First-principles data

[MACE-MPA-0 (machine-learned potential)] cubic V3O4 in Fd-3m, cubic, biaxial ε_∥ = +2.4%, (001) plane: energy relative to the unstrained cell = 6.085 meV/atom, mean in-plane stress, positive in tension = 3.380 GPa
[DFT (r2SCAN)] monoclinic TaNb7C4N4 in C2, monoclinic, biaxial ε_∥ = +1.6%, (001) plane: lattice constant a = 8.423 Å, lattice constant b = 10.57 Å, lattice constant c = 5.738 Å, density = 8.519 g/cm³, mean distance to the nearest neighbour = 2.226 Å, shortest distance from Ta to its first shell of neighbours = 2.224 Å
[DFT (PBE)] monoclinic Li2Ag3In3 in Cm, monoclinic, biaxial ε_∥ = -1.5%, (001) plane (remark: doubtful: the k-mesh, or the interpolation on it, may be too coarse): density of states within about 0.2 eV of the Fermi level = 0.282 states/eV per atom
[DFT (PBEsol)] monoclinic TiSiO4 in P2/c, monoclinic, under an applied pressure of 16 GPa: mean electron effective mass = 2.14 electron masses